Crystal, Symmetry, System, Functional, Calculated band gap [eV]
(Ta0.75V0.25)2O5, No. 15, randomly mixed alloy, HSE06 hybrid DFT, 3.4
ZnSnSb1.792As0.208, I-42d, random alloy, HSE06 hybrid DFT, 0.5
GaSiSe3, No. 162, -, r2SCAN+rVV10, 1.2
Mo0.25Ge0.75O2, No. 136, randomly mixed alloy, HSE06 hybrid DFT, 1.5
VInO3, C2/c, random alloy, HSE06 hybrid DFT, 2.6
CuGa(S0.375Se0.625)2, No. 122, randomly mixed alloy, HSE06 hybrid DFT, 1.6
Ga0.923B0.077N, No. 216, randomly mixed alloy, HSE06 hybrid DFT, 3.2
GaAl2P3, No. 9, -, r2SCAN meta-GGA, 1.9
(Bi0.9375La0.0625)2S3, No. 62, randomly mixed alloy, HSE06 hybrid DFT, 2.0
Cu2ZnGeS3.583Se0.417, I-42m, random alloy, HSE06 hybrid DFT, 1.5
AgAl(Te0.75S0.25)2, No. 122, randomly mixed alloy, HSE06 hybrid DFT, 2.1
As2Te0.333Se2.667, C2/m, random alloy, HSE06 hybrid DFT, 1.0